{"compound": "zinc blende InP", "system": "O_i, in the q = 0 charge state", "method": "r²SCAN", "remark": "such values missed their lab check, which had only other elements; one k-point can split like atoms by about 0.3 eV", "initial-state chemical shift of the indium 3d binding energy for one atom 3.5 Å from the centre of the defect, referenced to the perfect lattice [eV]": -0.18, "initial-state chemical shift of the phosphorus 2p binding energy for one atom 3.7 Å from the centre of the defect, referenced to the perfect lattice [eV]": 0.02, "initial-state chemical shift of the indium 3d binding energy for one atom 3.8 Å from the centre of the defect, referenced to the perfect lattice [eV]": 0.06, "initial-state chemical shift of the phosphorus 2p binding energy for one atom 3.8 Å from the centre of the defect, referenced to the perfect lattice [eV]": 0.02, "initial-state chemical shift of the indium 3d binding energy for one atom 3.9 Å from the centre of the defect, referenced to the perfect lattice [eV]": 0.06, "initial-state chemical shift of the phosphorus 2p binding energy for one atom 3.9 Å from the centre of the defect, referenced to the perfect lattice [eV]": 0.08}
{"compound": "c-In2O3", "system": "O_i, in the q = +2 charge state", "method": "r²SCAN", "remark": "such values missed their lab check, which had only other elements", "initial-state chemical shift of the indium 3d binding energy for one atom 2.4 Å from the centre of the defect, referenced to the perfect lattice [eV]": 1.08, "initial-state chemical shift of the indium 3d binding energy for one atom 2.6 Å from the centre of the defect, referenced to the perfect lattice [eV]": 1.11, "initial-state In 3d BE shift vs. pristine bulk (one atom at 2.8 Å from the defect center, lower-valued of 2 distinct environments there) [eV]": 0.70, "initial-state chemical shift of the indium 3d binding energy, referenced to the perfect lattice, for the atom with the higher value of 2 distinct kinds lying 2.8 Å from the centre of the defect [eV]": 0.82, "initial-state chemical shift of the indium 3d binding energy for one atom 2.9 Å from the centre of the defect, referenced to the perfect lattice [eV]": 0.71, "initial-state chemical shift of the indium 3d binding energy for one atom 3.1 Å from the centre of the defect, referenced to the perfect lattice [eV]": 0.93}
{"compound": "InGaZnO4", "space_group": "P2/m", "system": "W on In's site next to interstitial F, Ga and Zn ordered in rows, charge +2, on the In site with 6 O at 2.17 to 2.23 Å", "method": "r²SCAN", "remark": "such values missed their lab check, which had only other elements", "initial-state chemical shift of the indium 3d binding energy for one atom 2.2 Å from the centre of the defect, referenced to the perfect lattice [eV]": 1.16, "initial-state chemical shift of the indium 3d binding energy for one atom 2.3 Å from the centre of the defect, referenced to the perfect lattice [eV]": 1.05, "initial-state chemical shift of the zinc 2p binding energy for one atom 2.5 Å from the centre of the defect, referenced to the perfect lattice [eV]": 0.52, "initial-state chemical shift of the indium 3d binding energy for one atom 3.7 Å from the centre of the defect, referenced to the perfect lattice [eV]": 1.02}